ZrO2:Be (Pca2₁, 3.12% cation-site substitution, 1.56% of O sites vacant for charge balance), (111) film, +2% biaxial strain, Zr31BeO63 SQS cell, homogeneous polarization switching via the tetragonal phase by r2SCAN+rVV10 -> mean anion displacement relative to the cations 0.470 Å, anion effective charge Z_eff averaged over its displacement -1.96 e
Zn and Sn co-doped wurtzite AlN (12.5% and 12.5% of cation sites, respectively), stress-free, single Al36Zn6Sn6N48 special quasirandom structure, collective polarization reversal through the hexagonal-BN-like intermediate by r2SCAN+rVV10 -> mean anion displacement relative to the cations 1.213 Å, anion effective charge Z_eff averaged over its displacement -2.97 e
wurtzite AlN with Zn on 16.7% of the cation sites and Si on 16.7% of the cation sites, (0001) film at -1% biaxial strain, one quasi-random Al32Zn8Si8N48 cell, uniform polarization reversal through the layered hexagonal structure by r2SCAN+rVV10 -> mean anion displacement relative to the cations 1.240 Å, anion effective charge Z_eff averaged over its displacement -2.94 e
wurtzite Al0.75Sc0.25N doped with Si (6.25% of cation sites), charge-compensated by cation vacancies (2.08% of cation sites), biaxially strained (0%) (0001) film, single Al32Sc12Si3N48 SQS, coherent polarization reversal through the layered hexagonal phase by r2SCAN+rVV10 -> mean anion displacement relative to the cations 1.079 Å, anion effective charge Z_eff averaged over its displacement -3.01 e
polar orthorhombic (Pca21) ZrO2, (101) film at -2% biaxial strain, uniform polarization reversal through the tetragonal structure by r2SCAN+rVV10 -> mean anion displacement relative to the cations 0.610 Å, anion effective charge Z_eff averaged over its displacement -1.99 e
Hf0.5Zr0.5O2:Eu (Pca2₁, 6.25% cation-site substitution, 1.56% of O sites vacant for charge balance), 0 GPa, one Hf15Zr15Eu2O63 quasirandom supercell, spatially uniform +P to −P switching, cross-plane oxygen motion through Pbcm by r2SCAN+rVV10 -> mean anion displacement relative to the cations 0.700 Å, anion effective charge Z_eff averaged over its displacement -2.03 e
Sr/Mo co-substituted Pca2₁ HfO2 (Sr on 6.25% of cation sites, Mo on 6.25% of cation sites), zero external stress, one special quasi-random Hf28Sr2Mo2O64 cell, domain-wall-free switching with interchange of the spacer and polar layers by r2SCAN+rVV10 -> mean anion displacement relative to the cations 0.561 Å, anion effective charge Z_eff averaged over its displacement -1.97 e
La/V co-substituted Pca2₁ ZrO2 (La on 3.12% of cation sites, V on 3.12% of cation sites), 0 GPa, one Zr30LaVO64 quasirandom supercell, spatially uniform +P to −P switching, cross-plane oxygen motion through Pbcm by r2SCAN+rVV10 -> mean anion displacement relative to the cations 0.756 Å, anion effective charge Z_eff averaged over its displacement -2.03 e
ZrO2:La (Pca2₁, 6.25% cation-site substitution, 1.56% of O sites vacant for charge balance), (111) thin film, in-plane biaxial strain -1%, one Zr30La2O63 quasirandom supercell, homogeneous ferroelectric switching along the Pbcm path in which O²⁻ penetrates the cation planes by r2SCAN+rVV10 -> mean anion displacement relative to the cations 0.688 Å, anion effective charge Z_eff averaged over its displacement -2.02 e
HfO2:La (Pca2₁, 6.25% cation-site substitution, 1.56% of O sites vacant for charge balance), (001) film, -3% biaxial strain, Hf30La2O63 SQS cell, homogeneous polarization switching via the tetragonal phase by r2SCAN+rVV10 (remark: the tetragonal structure is distorted) -> mean anion displacement relative to the cations 0.563 Å, anion effective charge Z_eff averaged over its displacement -2.05 e